Computed values

Compound, Symmetry, Theory, K0 [GPa]
orthorhombic Ba3CaSn3, #63, r2SCAN, 29